{"formula": "substitutional Al on the Si site with added H near the SiO2/4H-SiC{0001} interface", "case": "depth 0.6 Å in the 4H-SiC, SiO2 on Si-face (0001), interface 1", "xc": "HISS", "remark": "one site in one model; shallow levels aren't counted; its depth differs with its charge", "stable charge across the gap of 4H-SiC [e]": 0.00}
{"formula": "Si dangling bond (backed by three C) with added OH near the interface of Al2O3 on 4H-SiC(0001)", "case": "depth 0.9 Å in the 4H-SiC, Al2O3 on Si-face (0001), interface 1", "xc": "HISS", "remark": "one site in one model; shallow levels aren't counted; a lower structure may be missing; the passivant also bonds to other atoms; its depth differs with its charge", "stable charge across the gap of 4H-SiC [e]": 0.00}